| Crystal | Space group | System | Method | Remark | Result |
|---|---|---|---|---|---|
| ScMg3 | #221 | - | r²SCAN | - | net magnetic moment μ 0.0 μB/atom |
| LiNi3O4 | #12 | - | r2SCAN+U | - | formation energy per atom -1.4 eV atom⁻¹ |
| AgSbSe3 | #12 | - | r2SCAN+rVV10 | - | bulk modulus B 37 GPa |
| LaYO2(O2) | Cm | - | r²SCAN | - | computed direct gap Eg^dir 4.36 eV |
| LaAuO3 | Pbcm | - | GGA-PBEsol | - | computed band gap Eg 1.9 eV |
| ScPdGa | #62 | - | r²SCAN | - | atomic volume 17 Å3/atom |
| CuCd8Sb15 | #1 | (210) facet | r2SCAN+rVV10 | perhaps lowered by a distortion | specific surface energy 0.5 J m⁻² |
| diamond-cubic Ge | Fd-3m | As on Ge's site | the study of a defect (r2SCAN, against HSE06's band edges) | - | energy of formation of the defect with the Fermi energy at the gap centre, in the growth limit that favours it 0.60 eV |